tetragonal CaMnFeSi₂ (No. 119) by r2SCAN -> field gradient Vzz (Ca) -1.12 ×10²¹ V/m², field gradient's asymmetry (Ca) 0.38, quadrupole coupling size (Ca) 1.10 MHz, highest NQR line (Ca) 0.233 MHz, field gradient Vzz (Mn) 1.09 ×10²¹ V/m², field gradient's asymmetry (Mn) 0.18
monoclinic Sr₂GaSbP (No. 11) by r2SCAN+rVV10 -> bulk modulus 36 GPa